Computed values

Within LAK, B3Al3PSb5 (space group P3m1, No. 156) (remark: doubtful: so small a gap may close between the k-points) is found to have a calculated VBM–CBM gap of 0.1 eV.
ordered WSe0.25Te1.75 (space group P3m1, No. 156) (+2% biaxial strain in the (0001) plane) was studied in rev-vdW-DF2, where its unit-cell edge length a equals 3.576 Å, its c lattice constant equals 27.71 Å, its ρ equals 9.242 g/cm3, its average nearest-neighbor distance equals 2.720 Å, its shortest bond length from Te to its first coordination sphere equals 2.743 Å and its distance from tellurium to the furthest atom in its first coordination sphere equals 2.752 Å.
Ti2ZrHfSi8 (space group Cm, No. 8) (at 4 GPa) was studied in DFT-PBE, where its mean atomic volume equals 15 Å³ per atom.
ZrCaO3 (space group Pm-3m, No. 221) (on the lattice of CaTiO3) was studied in WC (remark: doubtful), where its harmonic mean of the directional hole effective masses equals 0.554 m_e.
AgCo (space group R-3m, No. 166) (spins alternating (0001) planes) was studied in DFT-PBEsol, where its net spin moment equals 0.0 μB/atom.
PbCa3F8 (space group Cmmm, No. 65) was studied in PET-MAD-S 1.6 (machine-learned potential), where its lowest optical-branch frequency at the BZ center (negative for an imaginary mode) equals 78.04 cm^-1.
Within PBE+D3(BJ), a two-dimensional crystal of CdBr2 is found to have an electron affinity of 3.8 eV.
Within rev-vdW-DF2, MnCl2 (space group R-3m) (on the lattice of NiCl2) is found to have a lowest optical-branch frequency at the BZ center (negative for an imaginary mode) of 151.6 cm^-1.